DFT results

(100)-oriented Si slab with a 2×1 reconstruction and every dimer atom singly terminated by Cl, recoil ejection of Cl from the surface, kick 25° from the outward normal at a random open azimuth to the Cl atom, which has 1 Cl-Si bond to the surface and is outermost, 1.18 nm² cell at 0 K, one trajectory after a recoil of 5.119 eV
functional: r2SCAN molecular dynamics
kinetic energy of Cl along the surface normal at t = 12.07 fs: 3.10 eV
kinetic energy of Cl along the surface normal at t = 25.04 fs: 1.97 eV
kinetic energy of Cl along the surface normal at t = 44.82 fs: 1.01 eV
kinetic energy of Cl along the surface normal at t = 67.36 fs: 0.63 eV
kinetic energy of Cl along the surface normal at t = 95.19 fs: 0.50 eV